First-principles data

According to DFT (r2SCAN), the (101) surface plane of Cu2GeSe2S [Imm2] (remark: on the Cu2Ge side of (101), C next to Cu, O to Ge) has a kinetic barrier to dissociative adsorption of CO2 gas with the r2SCAN meta-GGA of 1.52 eV and a r2SCAN energy of CO2 fragments coadsorbed on neighboring sites of 1.13 eV. At the DFT (r2SCAN) level, the (10-10) surface of Zr2GaN [P63/mmc] (remark: on (10−10), with the saddle 1.16 eV below the gas) shows a kinetic barrier to dissociative adsorption of CO2 gas with the r2SCAN meta-GGA of 0.00 eV. At the DFT (r2SCAN) level, the (100) surface plane of CuAu-ordered InGaSb2 (remark: on the InSb side of (100), C next to In, O to In and Sb) shows a kinetic barrier to dissociative adsorption of CO2 gas with the r2SCAN meta-GGA of 1.808 eV. According to DFT (r2SCAN), the (001) surface of Ca4PtCu3 [Pmm2] (remark: on the first side of (001), with the saddle 1.30 eV below the gas) has a kinetic barrier to dissociative adsorption of CO2 gas with the r2SCAN meta-GGA of 0.00 eV. At the DFT (r2SCAN) level, the (101) surface plane of alpha-WSi2 (remark: on (101), nearest to Si) shows a kinetic barrier to dissociative adsorption of CO2 gas with the r2SCAN meta-GGA of 0.707 eV. At the DFT (r2SCAN) level, the (100) surface plane of ZrNi4Sn [F-43m] (remark: on (100), with the saddle 0.71 eV below the gas) shows a kinetic barrier to dissociative adsorption of CO2 gas with the r2SCAN meta-GGA of 0.00 eV. At the DFT (r2SCAN) level, the (001) surface plane of Sc2Ni6Ge [C2/m] (remark: on (001), with the saddle 1.21 eV below the gas) shows a kinetic barrier to dissociative adsorption of CO2 gas with the r2SCAN meta-GGA of 0.00 eV. According to DFT (r2SCAN), the (0001) surface plane of ScNi6Ge4 [R-3m] (remark: on (0001), C next to Ni, O to Ge and Ni) has a kinetic barrier to dissociative adsorption of CO2 gas with the r2SCAN meta-GGA of 0.84 eV, an activation barrier E_a for CO2(ads) dissociation calculated with the r2SCAN functional of 0.91 eV and a transition-state (TS) energy for CO2 splitting at the r2SCAN level of 0.84 eV. According to DFT (r2SCAN), the (10-10) surface plane of Fe3InSn2 [P6/mmm] (remark: on (10−10), C next to Fe, O to Fe and In) has a kinetic barrier to dissociative adsorption of CO2 gas with the r2SCAN meta-GGA of 0.564 eV and a transition-state (TS) energy for CO2 splitting at the r2SCAN level of 0.56 eV. According to DFT (r2SCAN), the (011) surface plane of HfZnAl [Imma] (remark: on the Hf side of (011), with the saddle 2.35 eV below the gas) has a kinetic barrier to dissociative adsorption of CO2 gas with the r2SCAN meta-GGA of 0.00 eV. At the DFT (r2SCAN) level, the (0001) surface plane of BaAuAs [P63/mmc] (remark: on (0001), next to Ba) shows a kinetic barrier to dissociative adsorption of CO2 gas with the r2SCAN meta-GGA of 0.011 eV, an activation barrier E_a for CO2(ads) dissociation calculated with the r2SCAN functional of 1.04 eV, a transition-state (TS) energy for CO2 splitting at the r2SCAN level of 0.01 eV and a r2SCAN energy of CO2 fragments coadsorbed on neighboring sites of -0.01 eV. At the DFT (r2SCAN) level, the (100) surface plane of HfTiN [Cmmm] (remark: on (100)) shows a kinetic barrier to dissociative adsorption of CO2 gas with the r2SCAN meta-GGA of 0.00 eV.